First-principles data

Pb2MnNbO6 in P21/m; PBE+U; volume: 13 Å³ per atom
Hf2InKO6 in P4/mmm, no. 123; r2SCAN; volume: 13 Å³ per atom